Computed values

HSE run on La2ScRhZn2 (space group I4/mmm, no. 139) (remark: doubtful: the cell and its end members may not have kept one structure) finished: ΔE_mix vs. P4/mmm Sc3RhZn2 and P4/mmm La3RhZn2 = 78.79 meV atom⁻¹